DFT results

According to r2SCAN meta-GGA, hexagonal Hf2Mn12P7 [P-6] has a Fermi-level density of states g(EF) in the presence of SOC of 0.53 per eV per atom and an E_coh with spin-orbit coupling of 4.24 eV atom⁻¹.
At the r2SCAN+U level, tetragonal K2CoSnO4 [I-4] shows a nearest-neighbour bond length d(Sn–O) of 1.97 angstrom, a nearest-neighbour bond length d(Co–O) of 1.98 angstrom and a nearest-neighbour bond length d(K–O) of 2.65 angstrom.
According to r2SCAN meta-GGA, orthorhombic La3Ag2Zn2 [Immm] has a ΔEf of -0.30 eV atom⁻¹.
At the r2SCAN meta-GGA level, La10Sn4N3 [I4/mmm] shows a Fermi-level density of states g(EF) in the presence of SOC of 0.66 per eV per atom.